Q: What does LAK on r²SCAN geometries give for an O atom (bonded to 2 In and 1 Ga; to 2 In, 1 Ga and 1 Zn without the defect; 2.64 Å from the defect) at an O vacancy holding one H (charge -1; as H on metal; the missing O was bonded to 1 In, 1 Ga and 1 Zn; nearest metals Zn at 1.6 Å, In at 2.0 Å, Ga at 2.5 Å, Zn at 3.1 Å and Zn at 3.5 Å) in a-InGaZnO₄ cooled at a rate of 270 × 10¹² K/s (remark: such values missed their lab check; a learned potential made the glass; it may ionize in a larger cell; metals trap two of the electrons, and in HSE06 such forms are almost never as stable as charge +1; includes a lasting rearrangement of the glass)?
A: The quadrupole coupling C_Q of ¹⁷O is -2.52 MHz.